Calculated properties

Compound; Case; Theory; Remark; Result
bare Ge(100) p(2×2) surface with tilted dimers; "N atom (bonded to 2 C and Zr, and to Ge of the surface; one of 2 alike) of intact adsorbed ZrCp(NMe2)3, coverage 0.78 per nm²"; r2SCAN ΔSCF on r2SCAN+rVV10 geometries; not checked against measurements; "nitrogen 1s core-level binding-energy shift relative to gas-phase CpZr(NMe2)3 N bonded to 2 C and Zr, averaged over 3 atoms 1.36 eV; initial-state part of the N 1s shift (relative to N bonded to 2 C and Zr in gaseous ZrCp(NMe2)3, a mean over 3 such atoms) 3.23 eV; final-state (screening) part of the N 1s shift (relative to N bonded to 2 C and Zr in gaseous ZrCp(NMe2)3, a mean over 3 such atoms) -1.87 eV"
HfO2(001) (monoclinic, aminated, 3.8 bridging NH2 + 3.8 bridging OH per nm²); "C atom (bonded to 3 F and C; one of 2 alike) of intact adsorbed hexafluoroacetylacetone (enol), coverage 0.95 per nm²"; r2SCAN ΔSCF on r2SCAN+rVV10 geometries; "its lab check passed, but had no case like this; the surface is metastable, as it has a lower form; at best metastable, as a reacted form is lower; a bond of the surface opens"; EB(C 1s) (adsorbate-free surface E_vac = 0, calibrated to one experimental line) 296.38 eV